Calculated properties

Calculations on NpY<sub>3</sub>Tl<sub>4</sub>Se<sub>8</sub> (space group No. 166) with r²SCAN+rVV10 yield an occupied Np 5f band centre relative to the VBM of -0.51 eV, a 4p orbital population per Se atom (occupied states) of 4.6 and an occupied Se 4p band centre relative to the VBM of -2.80 eV.
Calculations on Ga<sub>4</sub>InBa<sub>3</sub> (space group No. 12) with r2SCAN yield a reflectance at a wavelength of 450 nm of 43 %, a reflectance at a wavelength of 550 nm of 47 %, a reflectance at a wavelength of 633 nm of 51 % and a reflectance at a wavelength of 650 nm of 52 %.
With r2SCAN, we obtain for Co<sub>9</sub>Hf<sub>2</sub>La (space group No. 166) an electronic density of states N(E<sub>F</sub>) with SO coupling of 0.97 per eV per atom and a binding energy per atom relative to free atoms (SOC included) of 4.90 eV atom⁻¹.
With r2SCAN, we obtain for SrRhP<sub>2</sub>O<sub>8</sub> (space group No. 12) an average QTAIM atomic volume of Sr of 17.6 Å^3, an average QTAIM atomic volume of Rh of 10.6 Å^3, an average QTAIM atomic volume of P of 2.9 Å^3 and an average QTAIM atomic volume of O of 14.6 Å^3.
Calculations on ZnCd<sub>2</sub>Cl<sub>6</sub> (space group No. 15) with r²SCAN+rVV10 yield an average QTAIM atomic volume of Cd of 16.1 Å^3, an average QTAIM atomic volume of Zn of 11.8 Å^3 and an average QTAIM atomic volume of Cl of 29.9 Å^3.
With r2SCAN, we obtain for YSc2Zn (space group Immm) an ε<sub>1</sub> at 633 nm of 0.48 and an imaginary part of the relative permittivity at 633 nm of 15.
With r2SCAN, we obtain for Zr2TiIr2 (space group Immm) an average QTAIM atomic volume of Zr of 14.6 Å^3, an average QTAIM atomic volume of Ti of 11.8 Å^3 and an average QTAIM atomic volume of Ir of 25.9 Å^3.
With r2SCAN, we obtain for AlCaAs (space group No. 63) an ε<sub>2</sub> at 3 eV excluding the intraband (Drude) term of 13 and an ε<sub>2</sub> at 5 eV excluding the intraband (Drude) term of 9.1.
With r2SCAN, we obtain for InSc<sub>6</sub>As<sub>2</sub>Se<sub>3</sub> (space group No. 12) a reflectance at a wavelength of 450 nm of 31 %, a reflectance at a wavelength of 550 nm of 35 %, a reflectance at a wavelength of 633 nm of 40 % and a reflectance at a wavelength of 650 nm of 41 %.
Calculations on CrPO4 (space group Pnma) with r²SCAN+U yield a ⟨q<sub>Bader</sub>⟩(Cr) of 1.98 e, a ⟨q<sub>Bader</sub>⟩(P) of 3.89 e and a ⟨q<sub>Bader</sub>⟩(O) of -1.47 e.
Calculations on AmSe<sub>2</sub>Br<sub>2</sub> (space group No. 12) with r²SCAN+rVV10 yield an electronic density of states N(E<sub>F</sub>) with SO coupling of 0.73 per eV per atom.
Calculations on NpIClF (space group No. 160) with r²SCAN+rVV10 yield a ⟨q<sub>Bader</sub>⟩(Np) of 2.11 e, a ⟨q<sub>Bader</sub>⟩(I) of -0.59 e, a ⟨q<sub>Bader</sub>⟩(Cl) of -0.72 e and a ⟨q<sub>Bader</sub>⟩(F) of -0.81 e.
With r2SCAN, we obtain for HfMgY<sub>2</sub> (space group No. 123) a formation energy from the elements of 0.04 eV atom⁻¹.
Calculations on CuAu8Si2 (space group Immm) with r2SCAN yield an unscreened free-carrier plasma energy ħω_p of 5.78 eV, a minimum unscreened ħω_p over polarizations of 5.12 eV, a first (lowest) plasmon energy of 11.79 eV, a plasmonic FOM (−Re ε/Im ε) at 633 nm of 0.70, a solar absorptance of an opaque sample of 30 % and a luminous transmittance T<sub>lum</sub> for a 10 nm thin film of 25 %.
Calculations on ordered HfSe<sub>1.5</sub>S<sub>1.5</sub> (space group No. 6) with r²SCAN+rVV10 yield a 5d orbital population per Hf atom (occupied states) of 2.8, a 4p orbital population per Se atom (occupied states) of 4.4, an occupied Se 4p band centre relative to the VBM of -2.93 eV, a 3p orbital population per S atom (occupied states) of 4.3 and an occupied S 3p band centre relative to the VBM of -3.77 eV.
Calculations on TcBr3 (space group Pmmn) with r²SCAN+rVV10 yield a magnetic moment of 0.00 μ_B/atom.
Calculations on IrCo<sub>3</sub>Fe<sub>4</sub> (space group No. 123) with r2SCAN yield a formation energy from the elements of -0.20 eV atom⁻¹.
With r2SCAN, we obtain for PbPd<sub>2</sub>Pr<sub>2</sub> (space group No. 127) an unscreened free-carrier plasma energy ħω_p of 3.76 eV, a minimum unscreened ħω_p over polarizations of 3.29 eV, a first (lowest) plasmon energy of 10.36 eV, a solar absorptance of an opaque sample of 44 %, a luminous transmittance T<sub>lum</sub> for a 10 nm thin film of 28 % and a width of the energy range where the principal components of Re ε differ in sign of 0.00 eV.
With r²SCAN+U+rVV10, we obtain for FeTlRbCl<sub>5</sub> (space group No. 15) a 4p orbital population per Rb atom (occupied states) of 6.0, an occupied Rb 4p band centre relative to the VBM of -8.96 eV, a 6s orbital population per Tl atom (occupied states) of 1.9, an occupied Tl 6s band centre relative to the VBM of -2.94 eV, a 6p orbital population per Tl atom (occupied states) of 0.7 and a 3d orbital population per Fe atom (occupied states) of 5.8.
Calculations on MgRb<sub>2</sub>CsF<sub>5</sub> (space group No. 71) with r2SCAN yield a c-axis electron effective mass of 0.56 mₑ, a b-axis electron effective mass of 0.58 mₑ and an electron effective mass m<sub>e</sub>* along the a direction of 0.60 mₑ.
Calculations on GaAg<sub>2</sub>BO<sub>4</sub> (space group No. 82) with r2SCAN yield an in-plane electron effective mass m*<sub>ab</sub> of 0.32 mₑ and a c-axis electron effective mass of 0.35 mₑ.
With r²SCAN shifted to the HSE06 gap, we obtain for Cm<sub>2</sub>Sn<sub>2</sub>O<sub>7</sub> (space group No. 227) a n<sub>∞</sub> of 2.02, an electronic contribution to the dielectric constant of 4.09, a n(589 nm) of 2.06, an Abbe number V<sub>d</sub> of 37, an optical absorption edge at 1 μm⁻¹ (direct transitions only) of 4.42 eV and a computed onset energy in excess of the band gap E<sub>g</sub> of 0.88 eV.
Calculations on Ga<sub>2</sub>IrSc<sub>5</sub> (space group No. 140) with r2SCAN yield a width of the energy range where the principal components of Re ε differ in sign of 0.00 eV and a mean imaginary part of the interband dielectric function from 800 to 2500 nm of 45.
With r2SCAN, we obtain for ZnPb<sub>2</sub>TeO<sub>6</sub> (space group No. 12) an n-type DOS effective mass of 0.54 mₑ, a conduction-band effective DOS at 300 K of 1e+19 cm^-3, a CB1–CB2 separation of 4.53 eV, a m<sub>h</sub>* of 1.7 mₑ, a m*<sub>DOS</sub>,h of 4.8 mₑ and an effective density of states at the valence band edge at 300 K of 2.7e+20 cm^-3.